Simulation summary

crystal; space group; system; method; result
ordered Hf₀.₅Ti₀.₅C(112̄0); R3̄m; 9.6 Å film; PBE; "mean distance to the nearest neighbour 2.125 Å; distance between the film's outermost nuclei 7.852 Å; shortest distance between two atoms 2.040 Å"
Ga₂InP₃(110); Cmc2₁; 3.9 Å film; PBE; "mean distance to the nearest neighbour 2.346 Å; distance between the film's outermost nuclei 3.188 Å; shortest distance between two atoms 2.314 Å"
ordered Sn₀.₃₇₅Ge₀.₆₂₅S₀.₃₇₅Se₀.₆₂₅; Pm; two-dimensional structure, 2 layers; rev-vdW-DF2; "mean distance to the nearest neighbour 2.570 Å; height between the outermost atoms 19.54 Å; mean spacing of the layers 11.13 Å"
NbHf₄C₅(110); I4/mmm; 9.1 Å film; PBEsol; "mean distance to the nearest neighbour 2.221 Å; distance between the film's outermost nuclei 6.956 Å; shortest distance between two atoms 2.065 Å"